r2SCAN+SOC run on Nb4WMo5 [P4/mmm, tetragonal], (110) face, film 4.5 angstroms in thickness (remark: doubtful: it includes the strain energy of another functional's geometry) finished: surface energy = 2.86 J/m^2